First-principles data

Calculations on Zr3Co2In3 [P-62m] with PET-OMat-S (machine-learned potential) (remark: without LO-TO splitting) yield a top zone-centre optical mode of 209 cm-1. With PBEsol, we obtain for Pd2CuAuZn [Cmcm] (remark: without LO-TO splitting) a top zone-centre optical mode of 233 cm-1. With PBEsol, we obtain for PtFePdNi [P2/m] (remark: without LO-TO splitting) a top zone-centre optical mode of 262 cm-1. With HSEsol+SOC, we obtain for Li3MgO [Pm-3m] (remark: without LO-TO splitting) a top zone-centre optical mode of 428 cm-1.